With r2SCAN+rVV10, we obtain for a neutral Ga atom on Si's site in H-covered 4H-SiC(11-20) (1.07 nm² cell) (remark: this method missed its lab check) a surface segregation energy from the fifth layer, negative if favourable of 0.14 eV, a segregation energy from the fifth atomic layer to the second atomic layer (negative if favourable) of 0.07 eV, an energy change on moving the atom from the fifth to the third atomic layer, negative if favourable of -0.01 eV, a segregation energy from the fifth atomic layer to the fourth atomic layer (negative if favourable) of 0.00 eV and a segregation energy from the fifth atomic layer to the top atomic layer, with that site's H gone to the gas as ½ H2 (negative if favourable) of -0.88 eV.
Calculations on a neutral Al atom on In's site in bare A face of InP(111) reconstructed with 2×2 periodicity (1.80 nm² cell) with ωB97M-V//r2SCAN+rVV10 (remark: r2SCAN+rVV10 missed its lab check) yield a segregation energy from the fifth atomic layer to the surface layer (negative if favourable) of 0.31 eV and a third-atomic-layer segregation energy referenced to the fifth atomic layer (negative if exothermic) of -0.03 eV.
Calculations on a neutral Sn atom on C's site in H-saturated diamond(110) (1.07 nm² cell) with r2SCAN+rVV10 (remark: this method missed its lab check; includes a rearrangement of the surface) yield a segregation energy from the fifth atomic layer to the surface layer (negative if favourable) of -7.67 eV, a segregation energy from the fifth to the second atomic layer (negative if favorable) of -2.98 eV, a third-atomic-layer segregation energy referenced to the fifth atomic layer (negative if exothermic) of -0.68 eV and an E_seg, L5 → L4 (negative if favorable) of -0.14 eV.